Computed values

1. UNi₂P₂ (I4/mmm): hybrid DFT (HSE06) DOS within ~0.2 eV of E_F 0.338 states/eV per atom, degree of spin polarisation around E_F 21.84 %, maximum spin magnetic moment on a single atom 2.037 Bohr magnetons
2. PtBi₂Se(11-20) surface (R-3m), 4.0 Å thick: hybrid DFT (HSE06) DOS within ~0.2 eV of E_F 0.215 states/eV per atom
3. Ru₄Rh₅ (I4/mmm): optB88-vdW DOS within ~0.2 eV of E_F 0.942 states/eV per atom
4. PdZn₈(100) surface (I4/mmm), 8.1 Å thick: DFT (LDA) (remark: doubtful) DOS within ~0.2 eV of E_F 0.337 states/eV per atom
5. Mg₃Y₃Ir₂Au(10-10) surface (P-62m), 19.1 Å thick: DFT (r2SCAN) DOS within ~0.2 eV of E_F 0.580 states/eV per atom
6. Ti₄AuZnC₂ (P-6m2): HISS DOS within ~0.2 eV of E_F 0.435 states/eV per atom
7. Sc₆Sn₂O, (0001) slab, around 10 Å in thickness, indices relative to the ordered structure's axes: MS-PBEl DOS within ~0.2 eV of E_F 1.184 states/eV per atom
8. ScMnGe (P4/nmm): optB86b-vdW DOS within ~0.2 eV of E_F 0.699 states/eV per atom, degree of spin polarisation around E_F -17.77 %, maximum spin magnetic moment on a single atom 2.082 Bohr magnetons
9. Ca₂AuGa(010) surface (Amm2), 6.1 Å thick: DFT (LDA) DOS within ~0.2 eV of E_F 0.801 states/eV per atom
10. Ta₃MoAs₃P(010) surface (Cm), 8.4 Å thick: r2SCAN+SOC DOS within ~0.2 eV of E_F 0.480 states/eV per atom
11. Co3Ga2 (P4/mmm), (110) surface, 7.9 Å film: DFT (r2SCAN) DOS within ~0.2 eV of E_F 0.552 states/eV per atom, degree of spin polarisation around E_F -23.15 %, maximum spin magnetic moment on a single atom 2.182 Bohr magnetons
12. V4NiGa (Cmmm), (010) surface, 18.6 Å film: hybrid DFT (HSE06) DOS within ~0.2 eV of E_F 0.641 states/eV per atom
13. MgYPdAg (F-43m): v2-sregTM DOS within ~0.2 eV of E_F 0.660 states/eV per atom, mean carrier speed at the Fermi energy 5.828 10⁵ m/s
14. ordered NbW₀.₅Mo₀.₅ (P4/mmm): hybrid DFT (HSE06) DOS within ~0.2 eV of E_F 0.528 states/eV per atom, mean carrier speed at the Fermi energy 8.345 10⁵ m/s
15. Pd₃Te₂, (010) slab, approx. thickness 11 Å, Se instead of the outermost Te: DFT (PBEsol) DOS within ~0.2 eV of E_F 0.613 states/eV per atom
16. PtZnIn(110) surface (F-43m), 6.5 Å thick: hybrid DFT (HSE06) DOS within ~0.2 eV of E_F 0.405 states/eV per atom
17. LaPtAuSi₂(100) surface (P4/nmm), 6.5 Å thick: r2SCAN+SOC DOS within ~0.2 eV of E_F 0.515 states/eV per atom
18. TaRh₂Ga (P4/mmm): r2SCAN+SOC DOS within ~0.2 eV of E_F 0.451 states/eV per atom, mean carrier speed at the Fermi energy 6.328 10⁵ m/s
19. Ag₇Cu₂ (C2/m): DFT (PBEsol) DOS within ~0.2 eV of E_F 0.266 states/eV per atom
20. Ni₂AgAl₃(110) surface (P4/mmm), 4.1 Å thick: DFT (LDA) (remark: doubtful) DOS within ~0.2 eV of E_F 0.492 states/eV per atom
21. Hf₃Ti₂In (Cmmm): DFT (r2SCAN) DOS within ~0.2 eV of E_F 1.103 states/eV per atom
22. Nb₂Te₃ (P2₁/m): MS0 DOS within ~0.2 eV of E_F 0.453 states/eV per atom
23. BaNiSi (P4/nmm), (100) surface, 6.0 Å film: hybrid DFT (HSE06) DOS within ~0.2 eV of E_F 0.432 states/eV per atom
24. YGe(001) surface (I4₁/amd), 21.3 Å thick: r2SCAN+rVV10 DOS within ~0.2 eV of E_F 0.648 states/eV per atom
25. Pd4AgSn, (100) film, about 8 Å thick (on the ordered crystal's own axes), with Ni for the outermost Pd: TM DOS within ~0.2 eV of E_F 0.784 states/eV per atom, degree of spin polarisation around E_F -27.30 %, maximum spin magnetic moment on a single atom 0.474 Bohr magnetons
26. Gd₂AgZn(110) surface (P4/mmm), 5.1 Å thick: hybrid DFT (HSE06) DOS within ~0.2 eV of E_F 0.686 states/eV per atom, degree of spin polarisation around E_F 38.79 %, maximum spin magnetic moment on a single atom 7.461 Bohr magnetons
27. MnFe₂Co (Pmm2): DFT (PBEsol) DOS within ~0.2 eV of E_F 1.093 states/eV per atom, degree of spin polarisation around E_F 28.77 %, Hill-averaged shear modulus G_H 106.7 GPa, isotropic Young's modulus in the Voigt–Reuss–Hill (VRH) scheme 275.7 GPa, maximum spin magnetic moment on a single atom 2.363 Bohr magnetons, Poisson's ratio (Hill) 0.291
28. Sc₂MnFeCGe₂(010) surface (Cm), 3.7 Å thick: BLYP DOS within ~0.2 eV of E_F 0.668 states/eV per atom, degree of spin polarisation around E_F -4.26 %, maximum spin magnetic moment on a single atom 1.793 Bohr magnetons
29. CaZn₂AlSi(100) surface (I-4m2), 8.0 Å thick: r2SCAN+rVV10 (remark: doubtful) DOS within ~0.2 eV of E_F 0.353 states/eV per atom
30. TiV₅(100) surface (Cmmm), 8.6 Å thick: DFT (r2SCAN) DOS within ~0.2 eV of E_F 1.517 states/eV per atom
31. InSn₂, (001) slab, approx. thickness 7 Å, Si instead of the outermost Sn: DFT (PBEsol) (remark: doubtful) DOS within ~0.2 eV of E_F 0.421 states/eV per atom
32. BaSrGe₃(001) surface (Cmcm), 6.3 Å thick: DFT (PBEsol) DOS within ~0.2 eV of E_F 0.602 states/eV per atom